Calculated properties

V_O defect in amorphous In-W-Zn oxide, In/W/Zn = 3/1/2 was studied in HSE06 (relaxed in HSE06) (remark: a learned potential made the glass; not checked against measurements; the RPA puts such levels lower in energy; single trapped electrons weren't searched, and may be lower in hybrids; some of its traps are shallow in r2SCAN, and may ionise in a larger cell; at some sites another trap is over 1 eV lower), where its σ[ε(+2/0)], site-to-site equals 0.37 eV and its SD of the (+2/0) CTL over sites, with any downhill hop taken in both charge states equals 0.27 eV.
interstitial oxygen in amorphous InGaZnO<sub>4</sub> quenched at 3 K/ps was studied in HSE06 (relaxed in HSE06) (remark: a learned potential made the glass; not checked against measurements, and a related check on crystals missed), where its σ[ε(0/-2)], site-to-site equals 0.20 eV, its σ[ε(0/-1)], site-to-site equals 0.28 eV, its σ[ε(-1/-2)], site-to-site equals 0.24 eV, its standard deviation across defect sites of the 0/-2 thermodynamic transition level measured from the valence band edge equals 0.18 eV and its standard deviation across defect sites of the -1/-2 thermodynamic transition level measured from the valence band edge equals 0.24 eV.
an O vacancy in amorphous In-Sc oxide (In:Sc = 5:1) was studied in DD-PBE0 (remark: a learned potential made the glass; not checked against measurements; leaves out sites that trap nothing; at some sites another trap is over 1 eV lower), where its σ[ε(+2/0)], site-to-site equals 0.50 eV, its SD of the (+2/0) CTL over sites, with any downhill hop taken in both charge states equals 0.35 eV and its standard deviation over sites of the +2/0 transition level, both charges at one site equals 0.30 eV.
interstitial O in amorphous Ga-Zn-O with an Ga/Zn atomic ratio of 1/2 was studied in HSE06 (remark: a learned potential made the glass; not checked against measurements, and a related check on crystals missed), where its σ[ε(0/-2)], site-to-site equals 0.19 eV and its standard deviation across defect sites of the 0/-2 thermodynamic transition level measured from the valence band edge equals 0.21 eV.
Within r2SCAN, interstitial H in amorphous In-Sn oxide (In:Sn = 5:1) (remark: a learned potential made the glass; not checked against measurements; the RPA puts such levels lower in energy; some of its traps are shallow in r2SCAN, and may ionise in a larger cell) is found to have a σ[ε(+1/-1)], site-to-site of 0.30 eV and a SD of the (+1/-1) CTL over sites, with any downhill hop taken in both charge states of 0.31 eV.
an O vacancy holding one H in amorphous In-Y oxide (In:Y = 5:1) was studied in HSE06 (remark: a learned potential made the glass; not checked against measurements; the RPA puts such levels lower in energy; some of its traps are shallow in r2SCAN, and may ionise in a larger cell), where its σ[ε(+1/-1)], site-to-site equals 0.25 eV and its SD of the (+1/-1) CTL over sites, with any downhill hop taken in both charge states equals 0.24 eV.
an O vacancy in amorphous In2O3 (in cells of 150 atoms) was studied in HSE06 (relaxed in HSE06) (remark: a learned potential made the glass; not checked against measurements; the RPA puts such levels lower in energy; only 11 of 24 sites gave a value; leaves out sites that trap nothing; some of its traps are shallow in r2SCAN, and may ionise in a larger cell), where its standard deviation over sites of the +2/0 transition level, both charges at one site equals 0.31 eV.
an O vacancy in amorphous In-W oxide (In:W = 5:1) was studied in HSE06 (remark: a learned potential made the glass; not checked against measurements; the RPA puts such levels lower in energy; single trapped electrons weren't searched, and may be lower in hybrids; leaves out sites that trap nothing; at some sites another trap is over 1 eV lower), where its σ[ε(+2/0)], site-to-site equals 0.49 eV, its SD of the (+2/0) CTL over sites, with any downhill hop taken in both charge states equals 0.47 eV and its standard deviation over sites of the +2/0 transition level, both charges at one site equals 0.48 eV.
Within HSE06 (relaxed in HSE06), oxygen vacancy in amorphous indium–gallium oxide (In:Ga atomic ratio 2:1) (remark: a learned potential made the glass; not checked against measurements; the RPA puts such levels lower in energy; some of its traps are shallow in r2SCAN, and may ionise in a larger cell; leaves out sites that trap nothing; at some sites another trap is over 1 eV lower) is found to have a σ[ε(+2/0)], site-to-site of 0.36 eV.